Computed values

- Li2MnSnO4 (I-4m2, tetragonal), (100) surface: PET-MAD, on structures that it relaxed and DFT didn't (remark: on (100), N next to Mn, H to Sn) MLIP energy of adjacent coadsorbed NH3 fragments (MLIP-relaxed structures) 0.14 eV